{"formula": "Bi1 O1 Sb1 Se2", "sg": "Cmc2_1, orthorhombic", "xc": "SevenNet-l3i5 (machine-learned potential)", "remark": "doubtful: the cell and its end members may not have kept one structure", "mixing enthalpy with respect to Cmc21 Bi2OSe2 and Cmc21 Sb2OSe2 [meV atom⁻¹]": 14.55}